DFT results

Rb2LiInF6 [Fm-3m] by r²SCAN -> mean Bader basin volume (Rb) 22.6 Å³, mean Bader basin volume (Li) 3.3 Å³, mean Bader basin volume (In) 10.8 Å³, mean Bader basin volume (F) 14.7 Å³
PdNbTa [I4mm, #107] by r²SCAN -> absorption of a small sphere in water (400 to 700 nm) 12 μm²/μm³, absorption of a small sphere in water (700 to 1350 nm) 3.5 μm²/μm³
Y2MoRu3 [R-3m] by r²SCAN -> shear modulus 47.4 GPa, Young's modulus 130 GPa, Poisson ratio 0.37, density 8.78 g/cm³, hydrostatic bulk modulus 165 GPa, universal anisotropy index 0.60
Ni2RuPt [P4/mmm] by r²SCAN -> volume 12.5 Å³ per atom